First-principles data

r2SCAN meta-GGA run on RbCu2I3 in Pnma, (111) surface finished: E_surf = 0.14 J m⁻²
r2SCAN meta-GGA run on hexagonal RbSnIO₆ in #182 finished: density = 4.60 g cm⁻³, energy above the lowest-energy combination of other phases = 38 meV/atom, E_coh = 3.63 eV atom⁻¹
r2SCAN meta-GGA run on Nb6GaSn in Pm-3, (100) surface finished: Ead (intact H₂O, r2SCAN) = -0.87 eV
RPBE run on rhombohedral MgTi₃Ni₄ in #166, (0001) slab finished: H adsorption energy (RPBE) = -0.35 eV, N adsorption energy (RPBE) = -1.39 eV, ΔE_H* − ΔE_N* (RPBE) = 1.03 eV